When a metal with a share of the trapped electrons at interstitial H (charge -1; with two electrons trapped on metals) in amorphous In-Ga-Zn-O (In:Ga:Zn = 2:3:1) is calculated with r2SCAN ΔSCF (remark: not checked against measurements; a learned potential made the glass; some sites may ionize in a larger cell; some sites include a lasting rearrangement of the glass; most sites are probably less stable than at charge +1), the 1-standard-deviation spread of the Ga 2p XPS chemical shift over the 7 sites at which that atom is gallium is 0.21 eV.

We ran LAK ΔSCF on r2SCAN geometries on the metal atom (of those within 4 Å) whose 1s level changes most at interstitial H (charge +1) in amorphous In-Ga-Zn-O (In:Ga:Zn = 3:2:1) (remark: not checked against measurements; a learned potential made the glass) and found that its 1-standard-deviation spread of the Ga 2p XPS chemical shift over the 4 sites at which that atom is gallium is 0.34 eV.

When the metal atom (of those within 4 Å) whose 1s level changes most at interstitial H (charge +1) in amorphous In-Ga-Zn oxide (In:Ga:Zn = 1:1:2) is calculated with HSE06 ΔSCF on r2SCAN geometries (remark: not checked against measurements; a learned potential made the glass), the 1-standard-deviation spread of the Ga 2p XPS chemical shift over the 7 sites at which that atom is gallium is 0.17 eV.

When the nearest metal to an H on metal at an O vacancy holding one H (charge +1) in amorphous In-Ga-Zn-O (In:Ga:Zn = 1:1:4) is calculated with r2SCAN ΔSCF (remark: not checked against measurements; a learned potential made the glass; some sites include a lasting rearrangement of the glass), the 1-standard-deviation spread of the Ga 2p XPS chemical shift over the 5 sites at which that atom is gallium is 0.19 eV and the 1-standard-deviation spread of the Zn 2p XPS chemical shift over the 6 sites at which that atom is zinc is 0.16 eV.

We ran r2SCAN ΔSCF on the metal atom (of those within 4 Å) whose 1s level changes most at interstitial H (charge +1) in a-InGaZnO4 (remark: not checked against measurements; a learned potential made the glass; some sites include a lasting rearrangement of the glass) and found that its 1-standard-deviation spread of the Ga 2p XPS chemical shift over the 25 sites at which that atom is gallium is 0.23 eV and its 1-standard-deviation spread of the In 3d XPS chemical shift over the 11 sites at which that atom is indium is 0.22 eV.

When the nearest metal to an H on metal at an O vacancy holding one H (charge +1) in amorphous In-Ga-Zn-O (In:Ga:Zn = 1:3:2) is calculated with HSE06 ΔSCF on r2SCAN geometries (remark: not checked against measurements; a learned potential made the glass), the 1-standard-deviation spread of the Ga 2p XPS chemical shift over the 14 sites at which that atom is gallium is 0.29 eV.

We ran r2SCAN ΔSCF on the metal atom (of those within 4 Å) whose 1s level changes most at an O vacancy (charge +2) in amorphous In-Ga-Zn-O (In:Ga:Zn = 1:4:1) (remark: not checked against measurements; a learned potential made the glass; some sites include a lasting rearrangement of the glass) and found that its 1-standard-deviation spread of the Ga 2p XPS chemical shift over the 6 sites at which that atom is gallium is 0.29 eV.

When the nearest metal to an H on metal at interstitial H (charge -1) in amorphous In-Ga-Zn oxide (In:Ga:Zn = 3:1:2) is calculated with LAK ΔSCF on r2SCAN geometries (remark: not checked against measurements; a learned potential made the glass; some sites aren't minima in HSE06; some sites include a lasting rearrangement of the glass; most sites probably have a lower form), the 1-standard-deviation spread of the Ga 2p XPS chemical shift over the 4 sites at which that atom is gallium is 0.22 eV and the 1-standard-deviation spread of the Zn 2p XPS chemical shift over the 10 sites at which that atom is zinc is 0.26 eV.